Compound	Case	Theory	IAO charge on the central Si atom [e]	Leaving Si atom charge (IAO) [e]
third transition state in the aqueous cleavage of the Si-Si bond of SiH(OH)2-SiH3 (a cluster model of silicon) by HF2⁻	3 further explicit waters, etchant at 1 mol/L, associative path; at this point: H transfer	ωB97M-V/SMD//B3LYP-D4	1.71	-0.07
the third transition state in the aqueous cleavage of the Si-Si bond of SiH2(OH)-Si(SiH3)(GeH3)2 (a cluster model of SiGe) by HF	3 further explicit waters, etchant at 1 mol/L, associative path; at this point: H transfer	ωB97M-V/SMD//B3LYP-D4	1.44	-0.31
the third transition state in the aqueous cleavage of the Si-Si bond of SiH(OH)-SiH2 in the ring SiH(OH)(SiH2)4 (a cluster model of amorphous silicon) by HF2⁻	3 further explicit waters, etchant at 1 mol/L, associative path; at this point: 2 H transfers	ωB97M-V/SMD//B3LYP-D4	1.28	-0.17
third transition state in the aqueous cleavage of the Si-Si bond of Si(OH)3-SiH3 (a cluster model of silicon) by HO2⁻ (keeping its O-O bond)	3 further explicit waters, etchant at 1 mol/L, associative path; at this point: H transfer	ωB97M-V/SMD//B3LYP-D4	1.94	-0.01